Calculated properties

Task: estimate the MACE-MPA-0 (machine-learned potential) result for MgCd2ZnTeSe3 [P1].
Answer: B_0 42 GPa

Task: estimate the DFT (PBE) result for Mg3ZnO4 [Pm-3m].
Answer: Voigt–Reuss–Hill shear modulus 103.3 GPa, Hill Young's modulus E_H 253.8 GPa, frequency of the highest optical mode at Γ in the computed cell 505.6 1/cm, alloy formation enthalpy from the Fm-3m parent compounds ZnO and MgO -3.771 meV atom⁻¹, VRH Poisson's ratio 0.228 and polycrystalline longitudinal sound velocity 8.254 km/s